Computed values

We ran DFT-r2SCAN on one oxygen atom introduced into the amorphous Ta₂N structure (mean across supercells) (remark: not checked against measurements; the glass itself settled at a site, which makes this unsure; a most stable site has a host atom moved to another place, and a lower one may have been missed; a cell of the glass isn't fully settled; the settled glass's own saddles weren't calculated, which makes the barrier unsure; a learned potential made the glass) and found that its ZPE contribution to the diffusion activation energy is 0.00 eV.